Simulation summary

HISS predicts that a defect pair of yttrium incorporated on the aluminum sublattice and a vacancy on the oxygen sublattice in α-Al2O3 (N↑ − N↓ equivalent to 1 μB at q = -1 and 0 μB at q = -2) (remark: the spin is unsure; a lower electronic state was found; such values missed their lab check) has a relaxation energy in charge state -1, from the equilibrium geometry of charge state -2 of 1.28 eV, a Huang-Rhys parameter for charge state -1, from the relaxed geometry of charge state -2 of 21, an effective phonon frequency ħΩ for charge state -1 in the -1/-2 configuration coordinate diagram of 50 meV, a relaxation energy in charge state -2, from the equilibrium geometry of charge state -1 of 1.25 eV, a Huang-Rhys parameter for charge state -2, from the relaxed geometry of charge state -1 of 20 and an effective phonon frequency ħΩ for charge state -2 in the -1/-2 configuration coordinate diagram of 51 meV. r²SCAN+rVV10 predicts that the reaction B-O + HBr → B-Br + H-O of one molecule with one B-O bond in borophosphosilicate glass (BPSG) with 3 B and 2 P atoms per 14 Si atoms (Si28B6P4O75 cell) (at one 1.37 Å bond between the attacked B (bonded to 3 O) and the leaving O (bonded to 1 B and 1 Si, bond angle 118°), selected for its low transition state) (remark: not checked against measurements; the glass is a bond-switching model) has an energy of the molecular precursor state relative to the gas-phase molecule plus the empty glass of -0.41 eV. B3LYP-D4/C-PCM predicts that the transition state in the aqueous cleavage of the Ge-Ge bond of GeH2(GeH3)-GeH3 (a cluster model of germanium) by HF (4 further explicit waters, etchant at 1 mol/L, direct path with no adduct; at this point: Ge-F forms, Ge-Ge breaks and 4 H transfers) (remark: a structure keeps a stray imaginary mode) has a Ge–Ge(leaving group) distance of 3.451 angstrom, a magnitude of the imaginary frequency ν‡ of 1074 cm-1, an incipient Ge–F bond length of 1.856 angstrom and a forming bond–leaving group bond angle of 173 degrees. DFT (r2SCAN) gives N on Si's site near the interface of Si2N2O on Si(001) (3.9 Å into the Si from interface 1) (remark: one site in one model; shallow levels aren't counted) a ground-state charge state in the p-type limit (E_F at the Si VBM) of 0.00 e and a stable defect charge at the n-type limit of the Si gap (E_F = E_CBM) of -1 e. r²SCAN with HSE06 band edges gives nickel incorporated on the aluminum sublattice in ordered Ga0.875Al0.125As in F-43m (ordered alloy) (remark: spin-orbit coupling matters here, and is left out; less sure for a partly filled d or f shell; this method missed its lab check) a (0/-) acceptor level above the valence band of 0.50 eV and a (0/-) acceptor level below the conduction band of 0.98 eV. HSE06 ΔSCF on r²SCAN+rVV10 geometries predicts that a surface Hf atom (bonded to 6 O, and to Cl of the adsorbate; 1.1 Å below the adsorbate-free surface's top heavy atom; Hf-O 1.96 to 2.26 Å, Hf-adsorbate Cl 2.83 Å) beside intact adsorbed SiCl4 on OH-terminated m-HfO2(001) (7.6 bridging OH nm⁻²) (0.95 nm⁻² coverage) (remark: its lab check passed, but had no case like this; its calibration, in a metal, may not carry over; less sure for a transition metal in a compound) has a Hf 4f7/2 core ionization energy (relative to the vacuum level of the surface with no adsorbate, calibrated using one experimental peak) of 21.40 eV. hybrid DFT (HSE06) gives a defect pair of fluorine incorporated on the oxygen sublattice and nitrogen incorporated on the oxygen sublattice in MgO in Fm-3m (charge +1, spin 1/2, about C2 symmetry, nucleus: N with 6 Mg at 2.10 to 2.17 Å, part of the defect and with the most spin) a p-orbital spin population in the atom's PAW sphere of 0.501 electrons. hybrid DFT (HSE06) gives a silicon-on-carbon antisite in beta-SiC (3C polytype, charge +1, spin 1/2, about Cs symmetry, nucleus: Si with 3 C at 1.85 Å and 1 Si at 2.24 Å, 2.24 Å from the atom with the most spin) (remark: the isotropic part lacks core polarization) an isotropic ²⁹Si hyperfine parameter A_iso of -1.96 MHz and a ²⁹Si dipolar hyperfine coupling T (A∥ = a_iso + 2T) of -24.5 MHz. RPBE on rescaled r²SCAN geometries gives a substrate-free layer, 3.22 nm thick, parallel to the (010) plane of ZrSi2 in Cmcm (21-atomic-layer slab, both surfaces Si-terminated, unrelaxed spacing of 2.14 Å to the subsurface Zr layer, T = 300 K, transport along [001]) (remark: not checked against measurements) a G_ball/W of 16.6 G₀/nm, an area-specific ballistic conductance G_bal/A of 0.398 ×10¹⁵ S/m², a ratio of ballistic conductance per cross-sectional area to that of the bulk of 1.04 and a conductivity normalised by its bulk value at the same constant τ of 0.932. r²SCAN + T-matrix and Boltzmann transport gives Sb on Zn's site in zinc-blende ZnSe in F-43m (charge +1, no free-carrier scattering, 1e20 defects/cm³) (remark: this method missed its lab check on dopants that give free carriers; the defect's scattering is probably a little low) an average rate of phonon scattering by defects at 0.5 THz of 0.98 ns⁻¹, an average rate of phonon scattering by defects at 1 THz of 150 ns⁻¹, an average rate of phonon scattering by defects at 1.5 THz of 81 ns⁻¹, an average rate of phonon scattering by defects at 2 THz of 61 ns⁻¹ and an average rate of phonon scattering by defects at 3 THz of 34 ns⁻¹. hybrid DFT (HSE06) gives a defect pair of calcium incorporated on the aluminum sublattice and a vacancy on the aluminum sublattice in wurtzite AlN in P63mc (overall spin moment 2 μB when the defect charge is -2, 1 μB when it is -3, metastable arrangement when it is -2) (remark: the pair isn't bound at some charges) a mass-weighted displacement ΔQ between charge states -2 and -3 of 1.28 amu^½ Å and a ΔR_max between charge states -2 and -3 of 0.11 angstrom. r²SCAN+rVV10 predicts that tetragonal (P42/nmc) Hf0.5Zr0.5O2 co-doped with 3.12 at.% Ga and 3.12 at.% P (cation basis) (relaxed lattice parameters and positions (zero stress), one Hf15Zr15GaPO64 SQS, no configurational averaging) (remark: not checked against measurements) has a shortest edge length of the pseudo-cubic unit cell of 5.056 angstrom, an intermediate-length cell edge in the pseudocubic setting of 5.062 angstrom and a longest pseudocubic lattice parameter of 5.190 angstrom. optB86b-vdW on r²SCAN geometries predicts that vacancy-assisted iron migration in TaC in Fm-3m (substitutional on the Ta site, paired with V_Ta) (remark: the same calculation in r2SCAN missed its lab check) has a Q at fixed vacancy concentration of 4.36 eV. RPBE//rev-vdW-DF2 predicts that the reaction TiCpCl3* → Ti(cyclo[CCHCHCHCH])Cl3* + H* on Al-terminated Al3Ti(110) precovered with 5.0 C2H5 per nm² (1.4 nm² cell) (remark: the layer rearranges into a higher form than its reference, and a lower one may exist) has a transition-state energy relative to the gas-phase reactant of 4.27 eV. HISS predicts that a Si vacancy containing 2 H atoms close to the interface between Si4O5N2 and the underlying Si(001) (d_int = 1.0 Å (in Si, from interface #1)) (remark: one site in one model; one charge is only metastable; the same calculation in HSE06 missed its lab check) has a +2/+1 CTL with respect to the VBM of Si of -0.08 eV and a -1/-2 CTL with respect to the VBM of Si of 1.88 eV. rev-vdW-DF2 predicts that the chlorine abstraction by AlCl3* from ZrCpCl3*, yielding ZrCpCl2* + AlCl4*, on the Al termination of D0_23-ZrAl3(110) (remark: further bonds break past the saddle) has a d(Zr–Cl) at the transition state for the bond being cleaved of 3.12 angstrom, a Cl···Al distance in the TS geometry (bond making) of 2.54 angstrom, a magnitude of the imaginary vibrational wavenumber at the saddle point, slab kept rigid of 82 cm-1, a net atomic Bader charges summed over the adsorbate in the transition state of -2.46 e and a ΔE_ZPE‡ for the forward reaction of -0.01 eV.